orthorhombic BaCuTe3Y (#63), N-for-Te substitution (NTe), 4c position, (x, y, z) = (0, 0.93, 0.25); HSE06; transition level above valence band (0/-1) 0.02 eV; transition level below conduction band (0/-1) 1.14 eV
zinc-blende InSb (#216), H interstitial (H_i); HSE06; transition level above valence band (+1/0) 0.36 eV; transition level below conduction band (+1/0) 0.00 eV
tetragonal As2LaO2YZn2 (#99), La vacancy (VLa); r2SCAN with HSE06 band edges (remark: further charges may be stable); transition level above valence band (+1/-3) 0.19 eV; transition level below conduction band (+1/-3) 1.38 eV
α-O7V2Zn2, Si-for-vanadium substitution (Si_V); HSE06; transition level above valence band (0/-1) 1.03 eV; transition level below conduction band (0/-1) 3.01 eV
Cu2ZnSnSe4 (I-42m), Mg on Cu's site; r2SCAN with HSE06 band edges; transition level above valence band (+1/0) 0.60 eV; transition level below conduction band (+1/0) 0.01 eV
rhombohedral BaH2O10V2Zn3 (#166), Mo-for-vanadium substitution (Mo_V); r2SCAN with HSE06 band edges (remark: By its imaginary polar vibration the perfect crystal would distort at 0 K, and these numbers are for the undistorted form); transition level above valence band (+1/0) 3.85 eV; transition level below conduction band (+1/0) 0.81 eV
Ca4NiO6 (R-3c), interstitial O; HSE06; transition level above valence band (+2/+1) 0.28 eV; transition level below conduction band (+2/+1) 2.76 eV; transition level above valence band (+1/0) 0.39 eV; transition level below conduction band (+1/0) 2.65 eV
orthorhombic HfO2 (#29), Cd-for-Hf substitution (CdHf); r2SCAN with HSE06 band edges (remark: further charges may be stable); transition level above valence band (-1/-2) 1.17 eV; transition level below conduction band (-1/-2) 4.91 eV
α-Al2O3 (#167), O vacancy (VO); r2SCAN with HSE06 band edges; transition level above valence band (+2/+1) 3.48 eV; transition level below conduction band (+2/+1) 4.61 eV; transition level above valence band (+1/0) 4.18 eV; transition level below conduction band (+1/0) 3.91 eV; transition level above valence band (0/-1) 8.01 eV; transition level below conduction band (0/-1) 0.08 eV
tetragonal BCu2InSe4 (#82), H interstitial (H_i); r2SCAN with HSE06 band edges; transition level above valence band (+1/-1) 0.66 eV; transition level below conduction band (+1/-1) 1.06 eV
monoclinic Ga2O3, Ti–Be defect pair (TiGa–BeGa); r²SCAN (remark: the host may rearrange around Be_Ga–Ti_Ga(+2)); transition level above valence band (+2/+1) -0.38 eV
Ba5Si2N6 (P212121), K on Ba's site, site 4a at 0.17 0.74 0.23; r2SCAN with HSE06 band edges (remark: further charges may be stable); transition level above valence band (0/-1) 0.56 eV; transition level below conduction band (0/-1) 1.91 eV